diamond cubic Si, Mg_Si, charge -1, spin 1/2, about C3v symmetry, nucleus: Si with 3 Si at 2.32 to 2.34 Å and 1 Mg at 2.51 Å, 4.17 Å from the atom with the most spin, mean of 3 alike | HSE (remark: rough, as it's sensitive to the k-mesh; the isotropic part lacks core polarization) | isotropic ²⁹Si hyperfine coupling a -11.3 MHz | axial ²⁹Si hyperfine coupling b (A∥ = a + 2b) -3.98 MHz
4H-SiC, P_Si–V_Si center, 4H polytype, charge 0, spin 3/2, on the hexagonal site of Si and the quasi-cubic site of Si, about Cs symmetry, nucleus: Si with 4 C at 1.84 to 1.91 Å, 1.84 Å from the atom with the most spin, mean of 2 alike | r²SCAN on HSE06 geometries (remark: the isotropic part lacks core polarization) | isotropic ²⁹Si hyperfine coupling a 10.1 MHz | axial ²⁹Si hyperfine coupling b (A∥ = a + 2b) -0.20 MHz
alpha-quartz SiO2, V_Si, charge -3, spin 1/2, about C1 symmetry, nucleus: Si with 4 O at 1.61 to 1.62 Å, part of the defect, 3.88 Å from the atom with the most spin | HSE (remark: HSE06, which gave the structure, may spread the hole too far; the isotropic part lacks core polarization) | isotropic ²⁹Si hyperfine coupling a 0.03 MHz | axial ²⁹Si hyperfine coupling b (A∥ = a + 2b) -0.22 MHz
HfSiO4 (I41/amd), Si on Hf's site, charge +2, spin 1, about C1 symmetry, nucleus: Si with 4 O at 1.60 to 1.72 Å, 1.72 Å from the atom with the most spin | PBEsol on HSE06 geometries (remark: a lower, rearranged state exists; the isotropic part lacks core polarization) | isotropic ²⁹Si hyperfine coupling a 12.0 MHz | axial ²⁹Si hyperfine coupling b (A∥ = a + 2b) -0.28 MHz
zinc blende Si0.5Ge0.5, P_Si–V_Si center, an ordered alloy, charge 0, spin 1/2, about C1 symmetry, nucleus: Si with 4 Ge at 2.40 to 2.49 Å, 5.81 Å from the atom with the most spin | DD-PBE0 on HSE06 geometries (remark: the ground state is unsure; the isotropic part lacks core polarization) | isotropic ²⁹Si hyperfine coupling a -25.8 MHz | axial ²⁹Si hyperfine coupling b (A∥ = a + 2b) -4.91 MHz
β-Si3N4 (P63/m), P on Si's site next to interstitial O, charge 0, spin 1/2, about Cs symmetry, nucleus: Si with 4 N at 1.73 to 1.75 Å, 3.34 Å from the atom with the most spin, mean of 2 alike | DD-PBE0 on HSE06 geometries (remark: the isotropic part lacks core polarization) | isotropic ²⁹Si hyperfine coupling a 2.29 MHz | axial ²⁹Si hyperfine coupling b (A∥ = a + 2b) -0.52 MHz
Si2N2O (Cmc21), N on O's site, charge +1, spin 1, about Cs symmetry, nucleus: Si with 1 O at 1.62 Å and 3 N at 1.71 to 1.74 Å, 3.57 Å from the atom with the most spin, mean of 2 alike | r²SCAN on HSE06 geometries (remark: HSE06, which gave the structure, may spread the hole too far; the isotropic part lacks core polarization) | isotropic ²⁹Si hyperfine coupling a 2.42 MHz | axial ²⁹Si hyperfine coupling b (A∥ = a + 2b) -0.23 MHz